{"compound": "Mn2V2Se3S3", "space_group": "Pm", "system": "on the lattice of Co2V2Se3S3", "method": "r2SCAN", "remark": "doubtful: the result may have an error that comes from the set-up or the analysis", "average distance from the Mn site to its first coordination shell [Å]": 2.475}